Calculated properties

Crystal & Symmetry & Functional & Mean distance from In to its 8 nearest neighbours [Å] \\
\hline
Nb3Ru6In2Ga & No. 71 & r2SCAN & 2.743 \\
Zr3Ru3Ir3AlIn2 & No. 44 & r2SCAN & 2.805 \\